DFT results

| Compound | System | Method | Remark | Result |
|---|---|---|---|---|
| wurtzite AlN doped with 8.33% Lu on the cation sites | (0001) film at -1% biaxial strain, one quasi-random Al44Lu4N48 cell, single domain | DFT (LDA) | not checked against measurements | elastic constant C11 373 GPa; elastic constant C12 158 GPa; elastic constant C13 125 GPa; elastic constant C33 343 GPa; elastic constant C44 102 GPa |
| GaN (wurtzite), Mg content 16.7% and Ti content 16.7% of cation sites | (0001) film at -2% biaxial strain, one quasi-random Ga32Mg8Ti8N48 cell, single domain | DFT-r2SCAN | not checked against measurements | elastic constant C11 327 GPa; elastic constant C12 151 GPa; elastic constant C13 114 GPa; elastic constant C33 334 GPa; elastic constant C44 75 GPa |
| charge-compensated wurtzite AlN with 4.17% of the cation sites and 4.17% of the N sites vacant | stress-free, Al46N46 cell, single domain | DFT-r2SCAN | - | elastic constant C11 349 GPa; elastic constant C12 128 GPa; elastic constant C13 96 GPa; elastic constant C33 307 GPa; elastic constant C44 105 GPa |
| polar Pca2₁ HfO2 with cation-site fractions of 6.25% Ba and 6.25% Mo | stress-free, one quasi-random Hf28Ba2Mo2O64 cell, single domain, axis 1 the long one and 3 along the polarization as counted from fluorite | r²SCAN+rVV10 | not checked against measurements | elastic constant C11 250 GPa; elastic constant C22 343 GPa; elastic constant C33 341 GPa; elastic constant C23 120 GPa; elastic constant C13 75 GPa; elastic constant C12 103 GPa |
| polar orthorhombic (Pca21) HfO2 with Sm on 12.5% of the cation sites and compensating vacancies on 3.12% of the O sites | stress-free, one quasi-random Hf28Sm4O62 cell, single domain, axis 1 the long one and 3 along the polarization as counted from fluorite | DFT-HSE06 | not checked against measurements | elastic constant C11 310 GPa; elastic constant C22 377 GPa; elastic constant C33 380 GPa; elastic constant C23 129 GPa; elastic constant C13 99 GPa; elastic constant C12 131 GPa |
| polar Pca2₁ ZrO2 with cation-site fractions of 3.12% Zn and 3.12% W | stress-free, one quasi-random Zr30ZnWO64 cell, single domain, axis 1 the long one and 3 along the polarization as counted from fluorite | DFT (LDA) | not checked against measurements | elastic constant C11 380 GPa; elastic constant C22 380 GPa; elastic constant C33 363 GPa; elastic constant C23 129 GPa; elastic constant C13 121 GPa; elastic constant C12 156 GPa |
| Hf0.5Zr0.5O2:Ti (Pca2₁, Ti on 6.25% of cation sites) | (001) film at -1% biaxial strain, one quasi-random Hf15Zr15Ti2O64 cell, single domain, axis 1 the long one and 3 along the polarization as counted from fluorite | DFT (LDA) | not checked against measurements | elastic constant C11 441 GPa; elastic constant C22 409 GPa; elastic constant C33 403 GPa; elastic constant C23 145 GPa; elastic constant C13 139 GPa; elastic constant C12 188 GPa |
| Pca21-phase ZrO2 with tin on 6.25% of its cation sites and charge-uncompensated vacancies on 3.12% of its O sites | stress-free, one quasi-random Zr30Sn2O62 cell, single domain, axis 1 the long one and 3 along the polarization as counted from fluorite | DFT-HSE06 | not checked against measurements | elastic constant C11 310 GPa; elastic constant C22 356 GPa; elastic constant C33 357 GPa; elastic constant C23 117 GPa; elastic constant C13 85 GPa; elastic constant C12 109 GPa |
| wurtzite AlN doped with 8.33% Y on the cation sites | (0001) film at -2% biaxial strain, one quasi-random Al44Y4N48 cell, single domain | DFT-r2SCAN | not checked against measurements | elastic constant C11 385 GPa; elastic constant C12 163 GPa; elastic constant C13 120 GPa; elastic constant C33 373 GPa; elastic constant C44 99 GPa |
| wurtzite GaN doped with 8.33% Lu on the cation sites | stress-free, one quasi-random Ga44Lu4N48 cell, single domain | DFT-r2SCAN | not checked against measurements | elastic constant C11 327 GPa; elastic constant C12 132 GPa; elastic constant C13 106 GPa; elastic constant C33 339 GPa; elastic constant C44 89 GPa |
| GaN (wurtzite), Ca content 8.33% and Ta content 4.17% of cation sites | stress-free, one quasi-random Ga42Ca4Ta2N48 cell, single domain | DFT-PBEsol | not checked against measurements | elastic constant C11 291 GPa; elastic constant C12 123 GPa; elastic constant C13 104 GPa; elastic constant C33 296 GPa; elastic constant C44 77 GPa |
| wurtzite GaN with Lu on 16.7% of the cation sites | (0001) film at -1% biaxial strain, one quasi-random Ga40Lu8N48 cell, single domain | r²SCAN+rVV10 | not checked against measurements | elastic constant C11 314 GPa; elastic constant C12 147 GPa; elastic constant C13 120 GPa; elastic constant C33 316 GPa; elastic constant C44 77 GPa |
| La-doped polar orthorhombic Hf0.75Zr0.25O2 (Pca2₁) with La on 6.25% of cation sites and charge-compensating vacancies on 1.56% of O sites | stress-free, one quasi-random Hf23Zr7La2O63 cell, single domain, axis 1 the long one and 3 along the polarization as counted from fluorite | DFT-HSE06 | not checked against measurements | elastic constant C11 335 GPa; elastic constant C22 379 GPa; elastic constant C33 381 GPa; elastic constant C23 125 GPa; elastic constant C13 100 GPa; elastic constant C12 129 GPa |
| GaN (wurtzite), Ca content 16.7% and Ti content 16.7% of cation sites | (0001) film at -2% biaxial strain, one quasi-random Ga32Ca8Ti8N48 cell, single domain | DFT (LDA) | not checked against measurements | elastic constant C11 277 GPa; elastic constant C12 146 GPa; elastic constant C13 125 GPa; elastic constant C33 280 GPa; elastic constant C44 58 GPa |
| wz-GaN alloyed with As at an anion fraction of 8.33% | stress-free, Ga48N44As4 cell, single domain | r²SCAN+rVV10 | not checked against measurements | elastic constant C11 327 GPa; elastic constant C12 123 GPa; elastic constant C13 88 GPa; elastic constant C33 367 GPa; elastic constant C44 88 GPa |
| AlN (wurtzite), Ca content 8.33% and Zr content 8.33% of cation sites | (0001) film at +1% biaxial strain, one quasi-random Al40Ca4Zr4N48 cell, single domain | DFT-PBEsol | not checked against measurements | elastic constant C11 296 GPa; elastic constant C12 126 GPa; elastic constant C13 113 GPa; elastic constant C33 240 GPa; elastic constant C44 96 GPa |
| polar orthorhombic (Pca21) HfO2 with Ce on 6.25% of the cation sites | (111) film at +2% biaxial strain, one quasi-random Hf30Ce2O64 cell, single domain, axis 1 the long one and 3 along the polarization as counted from fluorite | DFT-PBEsol | not checked against measurements | elastic constant C11 301 GPa; elastic constant C22 370 GPa; elastic constant C33 365 GPa; elastic constant C23 117 GPa; elastic constant C13 86 GPa; elastic constant C12 112 GPa |
| polar orthorhombic (Pca21) ZrO2 with Ge on 6.25% of the cation sites | (001) film at -2% biaxial strain, one quasi-random Zr30Ge2O64 cell, single domain, axis 1 the long one and 3 along the polarization as counted from fluorite | DFT-r2SCAN | not checked against measurements | elastic constant C11 378 GPa; elastic constant C22 386 GPa; elastic constant C33 412 GPa; elastic constant C23 146 GPa; elastic constant C13 115 GPa; elastic constant C12 165 GPa |
| La-doped polar orthorhombic ZrO2 (Pca2₁) with La on 6.25% of cation sites and charge-compensating vacancies on 1.56% of O sites | (001) film at +2% biaxial strain, one quasi-random Zr30La2O63 cell, single domain, axis 1 the long one and 3 along the polarization as counted from fluorite | DFT-PBEsol | not checked against measurements | elastic constant C11 220 GPa; elastic constant C22 318 GPa; elastic constant C33 312 GPa; elastic constant C23 102 GPa; elastic constant C13 70 GPa; elastic constant C12 69 GPa |
| AlN (wurtzite), Zn content 16.7% and Ti content 16.7% of cation sites | (0001) film at -3% biaxial strain, one quasi-random Al32Zn8Ti8N48 cell, single domain | DFT (LDA) | not checked against measurements | elastic constant C11 370 GPa; elastic constant C12 180 GPa; elastic constant C13 139 GPa; elastic constant C33 377 GPa; elastic constant C44 77 GPa |
| polar orthorhombic (Pca21) Hf0.5Zr0.5O2 with uncompensated vacancies on 1.56% of the O sites | (001) film at +2% biaxial strain, one quasi-random Hf16Zr16O63 cell, single domain, axis 1 the long one and 3 along the polarization as counted from fluorite | DFT (LDA) | not checked against measurements | elastic constant C11 328 GPa; elastic constant C22 375 GPa; elastic constant C33 328 GPa; elastic constant C23 113 GPa; elastic constant C13 98 GPa; elastic constant C12 114 GPa |
| Ba-doped polar orthorhombic Hf0.5Zr0.5O2 (Pca2₁) with Ba on 3.12% of cation sites and charge-compensating vacancies on 1.56% of O sites | (001) film at -1% biaxial strain, one quasi-random Zr16Hf15BaO63 cell, single domain, axis 1 the long one and 3 along the polarization as counted from fluorite | r²SCAN+rVV10 | not checked against measurements | elastic constant C11 408 GPa; elastic constant C22 368 GPa; elastic constant C33 379 GPa; elastic constant C23 127 GPa; elastic constant C13 123 GPa; elastic constant C12 164 GPa |
| ZnO (wurtzite), Na content 4.17% and Y content 4.17% of cation sites | stress-free, one quasi-random Zn44Na2Y2O48 cell, single domain | DFT-r2SCAN | not checked against measurements | elastic constant C11 194 GPa; elastic constant C12 122 GPa; elastic constant C13 108 GPa; elastic constant C33 185 GPa; elastic constant C44 36 GPa |
| wurtzite AlN doped with 33.3% Gd on the cation sites | (0001) film at -3% biaxial strain, one quasi-random Al32Gd16N48 cell, single domain | DFT-PBEsol | not checked against measurements | elastic constant C11 235 GPa; elastic constant C12 128 GPa; elastic constant C13 125 GPa; elastic constant C33 272 GPa; elastic constant C44 41 GPa |